Calculated properties

HSE06 run on cuprite dicopper oxide, nearest-neighbor v_Cu–Na_Cu pair (remark: shallow levels aren't counted) finished: only stable charge = -1 e
r²SCAN run on marcasite-type copper diselenide, (101) surface, top layer Se, then Cu finished: surface energy = 0.25 J/m2
r2SCAN with HSE06 band edges run on Mg5CdS6 (C2/m), Cd_S, 4i site at (0.24, 0, 0.76) (remark: further charges may be stable) finished: unpaired electrons (charge +2) = 0.00, unpaired electrons (charge +1) = 1
r2SCAN+rVV10 with HSE06 band edges run on C17H16N2 (P-1), v_H, Wyckoff 2i, x = 0.44, y = 0.54, z = 0.37, at equilibrium with the decomposition phases finished: formation energy with Fermi level at valence band top (charge +1) = 0.59 eV, formation energy with Fermi level at valence band top (charge 0) = 1.66 eV, formation energy with Fermi level at valence band top (charge -1) = 5.45 eV
r2SCAN with HSE06 band edges run on CaFe2O4-type BaLa2O4, v_Ba, defect formation energy minimized over growth conditions finished: formation energy with Fermi level in mid gap = 0.08 eV
r2SCAN with HSE06 band edges run on monoclinic gallium sesquiselenide, Fe_Ga, position 4a, x/a = 0.03, y/b = 0.25, z/c = 0.5 finished: zero phonon line (hole capture at charge -1) = 1.07 eV, relaxation energy (hole capture at charge -1) = 0.19 eV, mean phonon energy (hole capture at charge -1) = 25 meV, lower bound on the Huang Rhys factor (hole capture at charge -1) = 7.4, classical barrier to nonradiative capture (hole capture at charge -1) = 1.03 eV, emission peak if radiative (hole capture at charge -1) = 0.88 eV
r²SCAN run on Zr4N (Cmce), (001) surface, top layer Zr, then 2 Zr and, on the other side, top layer N, then Zr finished: mean surface energy = 2.05 J/m², mean tensile surface stress averaged over directions = 0.9 N/m
r²SCAN run on strontium boride (Pm-3m), (111) surface, top layer 3 B, then Sr finished: work function = 4.29 eV; vs experimental value: SrB6 (Pm-3m): work function 2.7 eV
HSE06 run on C, Au migration by the interstitial mechanism, diamond-cubic, charge -1 finished: migration barrier (in all three dimensions) = 7.48 eV
HSE06 run on Ca5Si2O8(CO3) (P21/c), (100) surface, ending in half a plane of Ca over O, O, C, 2 O, O, Ca, Si, Ca, 2 O, 2 O, Ca, Si, Ca, O, 2 O, C, O, O, 2 Ca and O, from the bulk band edges finished: electron affinity = -1.44 eV
HSE06 run on GaAlN2 (P3m1), interstitial N finished: transition level above valence band (+2/+1) = 0.21 eV, transition level below conduction band (+2/+1) = 4.00 eV, transition level above valence band (+1/0) = 2.04 eV, transition level below conduction band (+1/0) = 2.18 eV, transition level above valence band (0/-1) = 2.48 eV, transition level below conduction band (0/-1) = 1.73 eV
r²SCAN run on Tm3Os (Pnma), (001) surface, top layer 2 Tm, then Tm finished: tensile surface stress averaged over directions = 1.1 N/m
HSE06 run on MgSeO3·2H2O (P21/c), (010) surface, top layer H (out of OH), then H, O (out of MgSeOH), O, O, MgSeH (out of MgSeOH), O, O (out of OH) and H, from the bulk band edges finished: ionization energy = 7.98 eV
r2SCAN with HSE06 band edges run on scheelite-type hafnium germanate, Cl_O finished: zero phonon line (hole capture at charge -1) = 4.27 eV, relaxation energy (hole capture at charge -1) = 1.90 eV, mean phonon energy (hole capture at charge -1) = 49 meV, lower bound on the Huang Rhys factor (hole capture at charge -1) = 38.5, classical barrier to nonradiative capture (hole capture at charge -1) = 0.75 eV, emission peak if radiative (hole capture at charge -1) = 2.38 eV
r2SCAN with HSE06 band edges run on Ca3VN3 (Cmcm), Va_Ca, growth environment most conducive to this defect, lattice site 4c (0, 0.11, 0.25) (remark: further charges may be stable) finished: formation energy with Fermi level in mid gap = 2.60 eV
HSE06 run on zircon-type lutetium vanadate, N_O finished: transition level above valence band (+1/0) = 1.43 eV, transition level below conduction band (+1/0) = 3.05 eV, transition level above valence band (0/-1) = 2.27 eV, transition level below conduction band (0/-1) = 2.21 eV